Computed values

[r2SCAN] rutile tin dioxide, Ru diffusing interstitially, path: the lowest for long-range travel, charge +2 (remark: a change of spin could lower the barrier; a rival form or path lies close; the supercell may bias an open shell's anisotropy; not checked against measurements): lowest principal value of the elastic dipole difference, saddle point minus orientation-averaged ground state (positive = expansive) = -17.6 eV, ΔP2 (ΔP1 ≤ ΔP2 ≤ ΔP3), principal values of the saddle-point elastic dipole minus the orientation-averaged ground-state dipole, positive = expansive = 18.6 eV, max. principal value of the migration dipole tensor, transition state minus orientational average of the ground state (> 0 for expansion) = 23.4 eV
[r2SCAN-D4/SMD//B3LYP-D4] aqueous oxidation of the Si-Si bond of SiH2(NH2)-SiH3 (a cluster model of silicon-rich nitride) by peracetic acid, reactants plus 3 explicit H2O, etchant conc. 1 M, multistep oxidative route (remark: this method missed its lab check; the change with temperature is unreliable; probably overstates the barrier, as another protonated group would leave first): log10 of the pseudo-first-order Eyring rate constant per bond in s⁻¹ at 80 °C and 1 mol/L etchant = 9.0
[rev-vdW-DF2] bare Ti(0001), ordered monolayer of the phosphonic acid C18H39O3P (R-PO(OH)2 → RPO3H* + ½ H2, R = octadecyl), 3.37 molecules per nm², 1 per cell (remark: this kind of calculation missed its lab check; r2SCAN+rVV10's magnetism here may be an artefact; a packing with broken molecules is lower, so the layer may not last; without spin, though the layer may be magnetic): coating thickness t (highest atom of the surface before coating to highest atom of the monolayer, H ignored) = 16.4 Å
[LC-ωPBE] near-interface Si dangling bond with three O back-bonds at SiO2/Si-strained Si0.75Ge0.25(110), 4.3 Å into the amorphous SiO2 from interface 2, total charge 0, reaction: Si• + H2O → Si-OH + H (remark: one path at one site in one model; an end point may not be fully relaxed; r2SCAN's zero-point terms may not suit the hybrids; not checked against measurements): TS energy referenced to the separated reactants, neutral dangling bond and gas-phase H2O = 0.51 eV
[r2SCAN] vanadium at the coincidence-lattice interface of copper (111) with the nitrogen-terminated (111) face of TiN, solute occupying an Cu site 0.2 Å from the interface plane, one per 0.66 nm², surface cells matched 4:3, rotated by 30°, TiN strained -2.4% and -2.4% (remark: not checked against measurements; an idealized interface, with no sites tried inside the TiN; the two sides sheared, so it depends on the coverage): impurity segregation energy with respect to the substitutional position in bulk Cu (negative = attractive) = -2.06 eV
[r2SCAN+rVV10] cluster of 5 aluminum atoms on an octahedrally coordinated (1T) SnS2 monolayer, most stable isomer lying flat on the surface: minimum intra-cluster Al-Al bond length = 2.54 Å, shortest interatomic distance to S in the surface = 2.34 Å, cluster net spin magnetic moment from Hirshfeld analysis = 0.0 μ_B, cluster/support interaction energy with the isolated cluster kept at its adsorbed geometry (positive for attraction) = 5.96 eV
[RPBE] beryllium telluride [F-43m], pure shear stress on the (111) plane in the [1-10] direction: Cauchy shear stress at 1.4% shear strain = 0.47 GPa, Cauchy shear stress at 3.5% shear strain = 1.17 GPa, Cauchy shear stress at 7% shear strain = 2.30 GPa, Cauchy shear stress at 10.5% shear strain = 3.35 GPa, Cauchy shear stress at 14% shear strain = 4.29 GPa, Cauchy shear stress at 17.5% shear strain = 5.10 GPa
[r2SCAN] wurtzite GaN with Be on 25% of the cation sites and Zr on 25% of the cation sites, stress-free, one quasi-random Ga24Be12Zr12N48 cell, uniform polarization reversal through the layered hexagonal structure (remark: not checked against measurements): polarization switching barrier = 221.6 meV per formula unit, energy difference between the reversed and initial states at fixed dopant positions = 17.7 meV per formula unit, spontaneous polarization Ps (half the switched charge along c) = 107.5 μC/cm²
[harmonic transition-state theory on r2SCAN+rVV10//rev-vdW-DF2] reaction Ru(hfac)2(CO)2* → Ru(hfac)(CO)2* + hfac* on Ru(0001) precovered with 15.7 Zn per nm², 1.59 nm² cell, hfac: hexafluoroacetylacetonate (remark: the same calculation in rev-vdW-DF2 missed its lab check on clean surfaces' barriers; DFT didn't follow the whole path; may be too fast, as any rise to the separated fragments isn't counted): log10 of the forward rate constant in s⁻¹ at 200 °C = 3.3, log10 of the forward rate constant in s⁻¹ at 300 °C = 5.1, log10 of the forward rate constant in s⁻¹ at 400 °C = 6.3, base-10 logarithm of the reactive sticking coefficient at 300 °C = -8.3
[r2SCAN + T-matrix and Boltzmann transport] zinc-blende GaAs [F-43m], interstitial F, charge +1, no free-carrier scattering, 1e20 defects/cm³, 300 K, relaxation-time approximation (remark: this method missed its lab check on dopants that give free carriers; the defect's scattering is probably a little low; rough, as an atom is too loosely held to be harmonic; its structure depends on the supercell's size): frequency below which phonons carry 50% of the heat = 1.8 THz, phonon MFP at 50% thermal conductivity accumulation = 110 nm
[r2SCAN+rVV10] layered hexagonal (held flat) GaN with Mg on 16.7% of the cation sites and Ti on 16.7% of the cation sites, clamped to the wurtzite phase's (0001) plane at -2% biaxial strain, one quasi-random Ga32Mg8Ti8N48 cell: volume per cation site = 21.90 Å³, c/a ratio = 1.596, mean in-plane stress (tensile positive) = -30.2 GPa
[HSE06-D3(BJ)//r2SCAN+rVV10] H-terminated Ge(100)-(2×1) (one H per dimer atom), etch step (*Ge)2(*GeH)GeF + F2(g) → (*Ge)(*GeH)GeF2 + *GeF (F2 breaking the Ge-Ge back bond), cell area 1.28 nm² (remark: its k-points omit Γ, so the gap may be too wide): calculated pre-reaction bandgap of the thin slab with surface states = 1.75 eV, slab HOMO energy vs. vacuum before the reaction step = -5.41 eV, energy of the lowest unoccupied state of the initial slab, referenced to vacuum = -3.66 eV, calculated band gap Eg of the thin slab after reaction (surface states included, any gas-phase product removed) = 1.80 eV, E_HOMO − E_vac of the slab (after the step, any gaseous product desorbed) = -5.80 eV, slab LUMO energy vs. vacuum after reaction, with any gas-phase product removed = -4.00 eV